compound; space group; system; functional; remark; result
monoclinic HfO2; P21/c; La on Hf's site next to Zr on Hf's site, charge 0, spin 1/2, about C1 symmetry, nucleus: O with 2 Hf at 2.04 to 2.10 Å, 1 O at 2.09 Å and 1 La at 2.36 Å, with the most spin; PBEsol on HSE06 geometries; -; "isotropic hyperfine interaction with the oxygen-17 nucleus -35.7 MHz; anisotropic part b of the ¹⁷O hyperfine interaction (A∥ = a_iso + 2b) -67.1 MHz; ¹⁷O quadrupole coupling constant -6.33 MHz; net unpaired spin inside the atomic Voronoi polyhedron 0.418 electrons"
α-Al2O3; -; complex of a N-on-O substitution and the Cu interstitial, charge -1, spin 1/2, about C1 symmetry, nucleus: O with 4 Al at 1.87 to 1.99 Å, 1.91 Å from the atom with the most spin; HSE06; this charge is never the stable one; "isotropic hyperfine interaction with the oxygen-17 nucleus -26.4 MHz; anisotropic part b of the ¹⁷O hyperfine interaction (A∥ = a_iso + 2b) -2.13 MHz; ¹⁷O quadrupole coupling constant 2.87 MHz; asymmetry of the EFG tensor 0.20; net unpaired spin inside the atomic Voronoi polyhedron 0.015 electrons; PAW-sphere s spin population of the atom 0.003 electrons"